Computed values

Task: estimate the transition-state theory on optB88-vdW//r2SCAN+rVV10 result for the reaction [C2F3O2]* + Ru(tmm)(CO)3 → [C2F3O2]Ru(tmm)(CO)2* + CO (Ru(tmm)(CO)3 = tricarbonyl(trimethylenemethane)ruthenium) at a full inhibitor layer of CF3COOH (bound by CF3COOH + OH* → C2O2F3* + H2O; 3.4 per nm²), less one molecule per cell, on amorphous SiO2 with 4.1 OH per nm² (1.45 nm² cell, gas at 10 Pa) (remark: not checked against measurements; an unconfirmed saddle; one patch of a glass that a learned potential made; the slab has a lower form; with estimated vibrations).
Answer: activation energy of the reaction from the adsorbed state, from the local Arrhenius slope at 250 °C 1.65 eV, log10[k(250 °C)/s⁻¹] for the adsorbed precursor state reacting -4.0, log10 of the reverse rate constant in s⁻¹ at 250 °C 11.5 and log10 of the fraction of impinging molecules that react at 250 °C -14.9